Simulation summary

| formula | case | theory | remark | quadrupole coupling C_Q of ¹⁷O [MHz] |
|---|---|---|---|---|
| amorphous InGaZnO₄ with a low mass density of 5.53 g cm⁻³ | O atom (bonded to 2 In and 2 Ga at 1.90 to 2.26 Å), quenched, defect-free, sample ID 8 | LAK on r2SCAN geometries | such values missed their lab check; a learned potential made the glass | 2.03 |